## In-Zn-O in the amorphous phase (In:Zn at. ratio 1:5), O atom (of a hydroxyl; neighbours Zn at 1.99 Å (which has 5 O), Zn at 2.03 Å (4 O), In at 2.57 Å (4 O); H at 0.994 Å; 0.99 Å from the defect) at interstitial H (charge -1; as a hydroxyl; nearest metals Zn at 2.4 Å, Zn at 2.4 Å, Zn at 2.7 Å, Zn at 2.7 Å and Zn at 3.0 Å)
r²SCAN results
remark: not checked against measurements; a learned potential made the glass; it may ionize in a larger cell; metals trap two of the electrons, and in HSE06 such forms are almost never as stable as charge +1; includes a lasting rearrangement of the glass; without the cell's charged background, about 0.2 eV higher per unit of positive charge; with the core hole its sign may differ
O 1s binding energy shift without final-state effects, relative to the O average in the defect-free film: 0.20 eV
initial-state contribution to the O 1s binding energy shift, referenced to the same atom with no defect present: 0.15 eV

## amorphous indium gallium zinc oxide with an atomic ratio of In:Ga:Zn = 2:1:2, O atom (bonded to 1 In and 2 Zn; 3.14 Å from the defect) at interstitial H (charge -1; as H on metal; nearest metals Zn at 1.6 Å, In at 2.1 Å, In at 2.6 Å, In at 3.0 Å and In at 3.4 Å)
r²SCAN results
remark: not checked against measurements; a learned potential made the glass; usually not the lowest form at this charge; without the cell's charged background, about 0.2 eV higher per unit of positive charge; with the core hole its sign may differ
O 1s binding energy shift without final-state effects, relative to the O average in the defect-free film: -0.34 eV
initial-state contribution to the O 1s binding energy shift, referenced to the same atom with no defect present: -0.18 eV

## amorphous In-Ga-Zn oxide (In:Ga:Zn = 1:2:1), O atom (bonded to 1 In and 2 Ga; to 3 Ga without the defect; 3.01 Å from the defect) at an O vacancy holding one H (charge +1; as H on metal; the missing O was bonded to 1 In and 2 Ga; nearest metals Ga at 1.8 Å, Ga at 2.2 Å, In at 3.3 Å, In at 3.4 Å and Ga at 3.5 Å)
r²SCAN results
remark: not checked against measurements; a learned potential made the glass; without the cell's charged background, about 0.2 eV higher per unit of positive charge; with the core hole its sign may differ
O 1s binding energy shift without final-state effects, relative to the O average in the defect-free film: -0.14 eV
initial-state contribution to the O 1s binding energy shift, referenced to the same atom with no defect present: -0.20 eV

## In-Zn-O in the amorphous phase (In:Zn at. ratio 2:1), O atom (bonded to 2 In and 1 Zn; to 2 In and 2 Zn without the defect; 3.03 Å from the defect) at interstitial H (charge -1; as a hydroxyl; nearest metals Zn at 2.4 Å, Zn at 2.7 Å, Zn at 2.7 Å, In at 2.8 Å and In at 2.9 Å)
r²SCAN results
remark: not checked against measurements; a learned potential made the glass; it may ionize in a larger cell; metals trap two of the electrons, and in HSE06 such forms are almost never as stable as charge +1; includes a lasting rearrangement of the glass; without the cell's charged background, about 0.2 eV higher per unit of positive charge; with the core hole its sign may differ
O 1s binding energy shift without final-state effects, relative to the O average in the defect-free film: -0.66 eV
initial-state contribution to the O 1s binding energy shift, referenced to the same atom with no defect present: -0.83 eV

## In-Ga-O in the amorphous phase (In:Ga at. ratio 3:1), O atom (bonded to 2 In and 1 Ga; 3.73 Å from the defect) at an O vacancy (charge 0; the missing O was bonded to 4 In; nearest metals In at 1.8 Å, In at 2.0 Å, In at 2.4 Å, In at 2.6 Å and In at 3.3 Å)
r²SCAN results
remark: not checked against measurements; a learned potential made the glass; it may ionize in a larger cell; with the core hole its sign may differ
O 1s binding energy shift without final-state effects, relative to the O average in the defect-free film: -0.32 eV
initial-state contribution to the O 1s binding energy shift, referenced to the same atom with no defect present: -0.11 eV

## In-Ga-O in the amorphous phase (In:Ga at. ratio 1:2), O atom (neighbours Ga at 1.88 Å (which has 4 O), Ga at 1.93 Å (4 O), In at 2.15 Å (5 O); 2.35 Å from the defect) at interstitial H (charge -1; as H on metal; nearest metals Ga at 1.6 Å, Ga at 1.8 Å, Ga at 2.9 Å, Ga at 3.1 Å and In at 3.2 Å)
r²SCAN results
remark: not checked against measurements; a learned potential made the glass; usually not the lowest form at this charge; includes a lasting rearrangement of the glass; without the cell's charged background, about 0.2 eV higher per unit of positive charge; with the core hole its sign may differ
O 1s binding energy shift without final-state effects, relative to the O average in the defect-free film: -0.12 eV
initial-state contribution to the O 1s binding energy shift, referenced to the same atom with no defect present: -0.73 eV

## amorphous In-Ga oxide (In:Ga = 2:1), O atom (bonded to 2 In and 2 Ga; 2.55 Å from the defect) at an O vacancy holding one H (charge -1; as H on metal; the missing O was bonded to 2 In and 1 Ga; nearest metals Ga at 1.9 Å, In at 2.1 Å, In at 2.3 Å, In at 3.2 Å and Ga at 3.3 Å)
r²SCAN results
remark: not checked against measurements; a learned potential made the glass; metals trap two of the electrons, and in HSE06 such forms are almost never as stable as charge +1; without the cell's charged background, about 0.2 eV higher per unit of positive charge; with the core hole its sign may differ
O 1s binding energy shift without final-state effects, relative to the O average in the defect-free film: 0.06 eV
initial-state contribution to the O 1s binding energy shift, referenced to the same atom with no defect present: -0.34 eV

## Ga-Zn-O in the amorphous phase (Ga:Zn at. ratio 1:2), interstitial H (charge -1)
r²SCAN results
remark: not checked against measurements; a learned potential made the glass; without the cell's charged background, about 0.2 eV higher per unit of positive charge; with the core hole its sign may differ; some sites include a lasting rearrangement of the glass; most sites probably have a lower form
initial-state ΔE<sub>B</sub>(O 1s) (mean for the defect's O neighbors within 4 Å, referenced to the same atoms in the defect-free cell, averaged over 29 sites): -0.11 eV
initial-state O 1s core-level shift (CLS) in binding energy, averaged over O within a 4 Å radius of the defect versus the same atoms in the pristine host, lowest among 29 defect sites: -0.32 eV
initial-state O 1s binding energy shift (averaged over O atoms within 4 Å of the defect, relative to the same atoms in the defect-free structure, maximum of 29 sites): 0.15 eV

## amorphous indium gallium zinc oxide with an atomic ratio of In:Ga:Zn = 3:1:1, O atom (bonded to 2 In and 2 Zn; 2.33 Å from the defect) at an O vacancy (charge +2; the missing O was bonded to 2 In and 2 Zn; nearest metals In at 2.0 Å, In at 2.2 Å, Zn at 2.6 Å, Zn at 2.9 Å and Zn at 3.1 Å)
r²SCAN results
remark: not checked against measurements; a learned potential made the glass; includes a lasting rearrangement of the glass; without the cell's charged background, about 0.2 eV higher per unit of positive charge; with the core hole its sign may differ
O 1s binding energy shift without final-state effects, relative to the O average in the defect-free film: 0.43 eV
initial-state contribution to the O 1s binding energy shift, referenced to the same atom with no defect present: 0.25 eV

## amorphous indium gallium zinc oxide with an atomic ratio of In:Ga:Zn = 5:1:6, O atom (bonded to 2 In and 2 Zn; 3.10 Å from the defect) at an O vacancy holding one H (charge +1; as H on metal; the missing O was bonded to 2 In and 2 Zn; nearest metals Zn at 2.0 Å, In at 2.1 Å, In at 2.1 Å, Ga at 3.7 Å and Ga at 3.7 Å)
r²SCAN results
remark: not checked against measurements; a learned potential made the glass; includes a lasting rearrangement of the glass; without the cell's charged background, about 0.2 eV higher per unit of positive charge; with the core hole its sign may differ
O 1s binding energy shift without final-state effects, relative to the O average in the defect-free film: 0.10 eV
initial-state contribution to the O 1s binding energy shift, referenced to the same atom with no defect present: 0.07 eV

## In-Ga-O in the amorphous phase (In:Ga at. ratio 1:5), O atom (bonded to 3 Ga; 3.02 Å from the defect) at interstitial H (charge -1; as H on metal; nearest metals Ga at 1.6 Å, In at 2.1 Å, Ga at 3.0 Å, Ga at 3.0 Å and Ga at 3.3 Å)
r²SCAN results
remark: not checked against measurements; a learned potential made the glass; usually not the lowest form at this charge; without the cell's charged background, about 0.2 eV higher per unit of positive charge; with the core hole its sign may differ
O 1s binding energy shift without final-state effects, relative to the O average in the defect-free film: -0.34 eV
initial-state contribution to the O 1s binding energy shift, referenced to the same atom with no defect present: -0.42 eV

## Ga-Zn-O in the amorphous phase (Ga:Zn at. ratio 2:1), O atom (bonded to 2 Ga and 2 Zn; 2.72 Å from the defect) at an O vacancy holding two H (charge +2; as one H on metal and a hydroxyl; the missing O was bonded to 2 Ga and 1 Zn; nearest metals Ga at 1.7 Å, Zn at 2.0 Å, Ga at 2.5 Å, Zn at 2.9 Å and Ga at 3.1 Å)
r²SCAN results
remark: not checked against measurements; a learned potential made the glass; includes a lasting rearrangement of the glass; without the cell's charged background, about 0.2 eV higher per unit of positive charge; with the core hole its sign may differ
O 1s binding energy shift without final-state effects, relative to the O average in the defect-free film: -0.03 eV
initial-state contribution to the O 1s binding energy shift, referenced to the same atom with no defect present: 0.00 eV

## In-Zn-O in the amorphous phase (In:Zn at. ratio 5:1), O atom (bonded to 4 In; 3.61 Å from the defect) at an O vacancy holding two H (charge +2; as one H on metal and a hydroxyl; the missing O was bonded to 2 In and 1 Zn; nearest metals Zn at 1.9 Å, In at 2.3 Å, In at 2.5 Å, Zn at 2.7 Å and In at 3.4 Å)
r²SCAN results
remark: not checked against measurements; a learned potential made the glass; without the cell's charged background, about 0.2 eV higher per unit of positive charge; with the core hole its sign may differ
O 1s binding energy shift without final-state effects, relative to the O average in the defect-free film: 0.28 eV
initial-state contribution to the O 1s binding energy shift, referenced to the same atom with no defect present: -0.08 eV

## amorphous In2O3, O atom (bonded to 3 In; to 4 In without the defect; 3.70 Å from the defect) at interstitial H (charge -1; as a hydroxyl; nearest metals In at 2.5 Å, In at 2.6 Å, In at 2.7 Å, In at 2.9 Å and In at 3.0 Å)
r²SCAN results
remark: not checked against measurements; a learned potential made the glass; it may ionize in a larger cell; metals trap two of the electrons, and in HSE06 such forms are almost never as stable as charge +1; without the cell's charged background, about 0.2 eV higher per unit of positive charge; with the core hole its sign may differ
O 1s binding energy shift without final-state effects, relative to the O average in the defect-free film: -0.11 eV
initial-state contribution to the O 1s binding energy shift, referenced to the same atom with no defect present: -0.61 eV

## amorphous In-Ga oxide (In:Ga = 1:1), O atom (bonded to 2 In and 2 Ga; 3.39 Å from the defect) at an O vacancy with one H 3.3 Å away (charge -1; as H on metal; the missing O was bonded to 1 In and 2 Ga; the metals nearest to the vacant site are In at 1.5 Å, Ga at 1.7 Å, Ga at 2.7 Å, Ga at 3.5 Å and In at 3.7 Å)
r²SCAN results
remark: not checked against measurements; a learned potential made the glass; metals trap two of the electrons, and in HSE06 such forms are almost never as stable as charge +1; without the cell's charged background, about 0.2 eV higher per unit of positive charge; with the core hole its sign may differ
O 1s binding energy shift without final-state effects, relative to the O average in the defect-free film: 1.14 eV
initial-state contribution to the O 1s binding energy shift, referenced to the same atom with no defect present: 0.17 eV

## amorphous InGaZnO4 of low density (5.24 g/cm³), O atom (bonded to 4 In; 3.98 Å from the defect) at an O vacancy with one H 2.5 Å away (charge -1; as H on metal; the missing O was bonded to 2 In and 2 Zn; the metals nearest to the vacant site are In at 1.7 Å, Zn at 1.8 Å, In at 2.1 Å, Zn at 2.3 Å and Ga at 3.4 Å)
r²SCAN results
remark: not checked against measurements; a learned potential made the glass; it may ionize in a larger cell; metals trap two of the electrons, and in HSE06 such forms are almost never as stable as charge +1; without the cell's charged background, about 0.2 eV higher per unit of positive charge; with the core hole its sign may differ
O 1s binding energy shift without final-state effects, relative to the O average in the defect-free film: -0.44 eV
initial-state contribution to the O 1s binding energy shift, referenced to the same atom with no defect present: -0.14 eV

## amorphous-phase Ga<sub>2</sub>O<sub>3</sub>, O atom (bonded to 3 Ga; 3.41 Å from the defect) at an O vacancy holding one H (charge -1; as H on metal; the missing O was bonded to 3 Ga; nearest metals Ga at 1.4 Å, Ga at 1.5 Å, Ga at 2.6 Å, Ga at 2.8 Å and Ga at 3.4 Å)
r²SCAN results
remark: not checked against measurements; a learned potential made the glass; the structure isn't a minimum in HSE06; metals trap two of the electrons; without the cell's charged background, about 0.2 eV higher per unit of positive charge; with the core hole its sign may differ
O 1s binding energy shift without final-state effects, relative to the O average in the defect-free film: -0.12 eV
initial-state contribution to the O 1s binding energy shift, referenced to the same atom with no defect present: -0.32 eV

## amorphous Ga-Zn oxide (Ga:Zn = 1:1), O atom (bonded to 2 Ga and 1 Zn; 2.50 Å from the defect) at an O vacancy holding one H (charge -1; as H on metal; the missing O was bonded to 1 Ga and 3 Zn; nearest metals Zn at 1.7 Å, Ga at 1.7 Å, Zn at 1.8 Å, Zn at 2.1 Å and Zn at 3.7 Å)
r²SCAN results
remark: not checked against measurements; a learned potential made the glass; it may ionize in a larger cell; metals trap two of the electrons; without the cell's charged background, about 0.2 eV higher per unit of positive charge; with the core hole its sign may differ
O 1s binding energy shift without final-state effects, relative to the O average in the defect-free film: -0.48 eV
initial-state contribution to the O 1s binding energy shift, referenced to the same atom with no defect present: 0.03 eV

## amorphous indium gallium zinc oxide with an atomic ratio of In:Ga:Zn = 2:3:1, O atom (bonded to 2 In and 1 Ga; 3.27 Å from the defect) at an O vacancy holding one H (charge +1; as H on metal; the missing O was bonded to 2 In and 2 Ga; nearest metals Ga at 1.9 Å, In at 2.3 Å, Ga at 2.5 Å, In at 2.8 Å and Ga at 3.6 Å)
r²SCAN results
remark: not checked against measurements; a learned potential made the glass; without the cell's charged background, about 0.2 eV higher per unit of positive charge; with the core hole its sign may differ
O 1s binding energy shift without final-state effects, relative to the O average in the defect-free film: 0.13 eV
initial-state contribution to the O 1s binding energy shift, referenced to the same atom with no defect present: 0.31 eV

## amorphous indium gallium zinc oxide with an atomic ratio of In:Ga:Zn = 1:1:2, O atom (bonded to 1 In, 1 Ga and 1 Zn; to 1 In, 1 Ga and 2 Zn without the defect; 3.27 Å from the defect) at an O vacancy holding one H (charge +1; as H on metal; the missing O was bonded to 1 In, 1 Ga and 2 Zn; nearest metals Ga at 1.8 Å, Zn at 2.2 Å, In at 2.5 Å, Zn at 2.9 Å and Ga at 3.2 Å)
r²SCAN results
remark: not checked against measurements; a learned potential made the glass; without the cell's charged background, about 0.2 eV higher per unit of positive charge; with the core hole its sign may differ
O 1s binding energy shift without final-state effects, relative to the O average in the defect-free film: -0.20 eV
initial-state contribution to the O 1s binding energy shift, referenced to the same atom with no defect present: -0.38 eV

## Ga-Zn-O in the amorphous phase (Ga:Zn at. ratio 5:1), O atom (bonded to 2 Ga and 1 Zn; 3.74 Å from the defect) at interstitial H (charge -1; as a hydroxyl; nearest metals Ga at 2.2 Å, Zn at 2.5 Å, Ga at 2.5 Å, Ga at 2.7 Å and Ga at 3.1 Å)
r²SCAN results
remark: not checked against measurements; a learned potential made the glass; metals trap two of the electrons; includes a lasting rearrangement of the glass; without the cell's charged background, about 0.2 eV higher per unit of positive charge; with the core hole its sign may differ
O 1s binding energy shift without final-state effects, relative to the O average in the defect-free film: -0.13 eV
initial-state contribution to the O 1s binding energy shift, referenced to the same atom with no defect present: -0.12 eV

## amorphous indium gallium zinc oxide with an atomic ratio of In:Ga:Zn = 3:1:2, O atom (bonded to 4 In; 3.12 Å from the defect) at an O vacancy holding two H (charge 0; as two H on metals; the missing O was bonded to 4 In; nearest metals In at 2.1 Å, In at 2.2 Å, In at 2.5 Å, In at 2.5 Å and Ga at 3.6 Å)
r²SCAN results
remark: not checked against measurements; a learned potential made the glass; with the core hole its sign may differ
O 1s binding energy shift without final-state effects, relative to the O average in the defect-free film: 0.34 eV
initial-state contribution to the O 1s binding energy shift, referenced to the same atom with no defect present: -0.06 eV

## amorphous In-Ga-Zn oxide (In:Ga:Zn = 5:1:3), O atom (bonded to 2 In and 1 Zn; to 3 In and 1 Zn without the defect; 3.34 Å from the defect) at interstitial H (charge +1; as a hydroxyl; nearest metals In at 2.5 Å, Ga at 2.5 Å, Zn at 2.9 Å, In at 2.9 Å and In at 3.1 Å)
r²SCAN results
remark: not checked against measurements; a learned potential made the glass; includes a lasting rearrangement of the glass; without the cell's charged background, about 0.2 eV higher per unit of positive charge; with the core hole its sign may differ
O 1s binding energy shift without final-state effects, relative to the O average in the defect-free film: -0.27 eV
initial-state contribution to the O 1s binding energy shift, referenced to the same atom with no defect present: -0.39 eV

## In-Zn-O in the amorphous phase (In:Zn at. ratio 1:2), O atom (bonded to 2 In and 2 Zn; 3.93 Å from the defect) at an O vacancy holding one H (charge +1; as H on metal; the missing O was bonded to 1 In and 3 Zn; nearest metals Zn at 1.9 Å, Zn at 2.0 Å, In at 2.3 Å, Zn at 2.6 Å and Zn at 3.4 Å)
r²SCAN results
remark: not checked against measurements; a learned potential made the glass; without the cell's charged background, about 0.2 eV higher per unit of positive charge; with the core hole its sign may differ
O 1s binding energy shift without final-state effects, relative to the O average in the defect-free film: -0.08 eV
initial-state contribution to the O 1s binding energy shift, referenced to the same atom with no defect present: -0.15 eV